| Crystal | Space group | Case | Method | Remark | Activation energy for Si-vacancy-mediated diffusion at equilibrium under W-rich conditions, referenced to the most stable site [eV] | Q (V_Si mechanism, equilibrium, Si-rich, from the most stable site) [eV] |
|---|---|---|---|---|---|---|
| WSi2 | I4/mmm | dissolved Al, rich limits set by the pure elements or spontaneous vacancies, ignoring other compounds | optB86b-vdW on r²SCAN geometries | the same calculation in r2SCAN missed its lab check; may not be converged with the cell's size; this route is in doubt | 2.23 | 2.69 |